First-principles data

When the Ga_{Mn} defect in Ba2MnO3 (barium manganese oxide) [C2/c, no. 15] (1 of 4 replaced) is calculated with GGA-PBE (remark: not the ground state), the a-axis lattice constant is 5.811 angstrom, the unit-cell parameter b is 11.64 angstrom, the c-axis lattice parameter is 12.85 angstrom, the avg. dopant–NN distance (4 neighbors) is 1.887 angstrom and the ΔV/V (per-atom volumes) is -0.573 %.
We ran r2SCAN+rVV10 on Sc2Sr2CAs2 [P-6m2, no. 187] and found that its DOS within ~0.4 eV of EF is 0.209 states/eV per atom.
When a (010) slab of HfSiO4 [Cmmm, no. 65] (12.9 Å thick film) is calculated with r²SCAN, the calculated energy gap is 2.2 eV. As measured, bulk HfSiO4 (amorphous) has a band gap of 6.0 eV.
When a (11-20) slab of SnPb4S2Se3 [R-3m, no. 166] (4.3 Å thick film) is calculated with GGA-PBE, the EA is 3.2 eV.
We ran PBE+D4 on a (11-20) slab of GaInAsSb [P3m1, no. 156] (6.6 Å thick film) and found that its EA is 4.3 eV.
We ran GGA-PBEsol on CoNi3Pd4 [R-3m] and found that its mass per unit volume is 10.78 g cm⁻³, its nearest-neighbor distance averaged over all atoms is 2.591 angstrom, its a-axis lattice constant is 5.302 angstrom, its c-axis lattice parameter is 12.54 angstrom, its avg. distance from Co to its 12 NNs is 2.621 angstrom and its avg. distance from Ni to its 12 NNs is 2.621 angstrom.
We ran GGA-PBEsol on As substituting for P (9-fold site) in MgRh6P4 [P-6m2] (1 in 12) and found that its a-axis lattice constant is 7.037 angstrom, its c-axis lattice parameter is 3.506 angstrom, its avg. dopant–NN distance (9 neighbors) is 2.507 angstrom and its ΔV/V (per-atom volumes) is 0.918 %.
When the (001) surface of beta-SbO2 [C2/c] (6.5 Å film) is calculated with WC (remark: doubtful: it includes the strain energy of another functional's geometry), the specific surface energy is 1.5 J m⁻².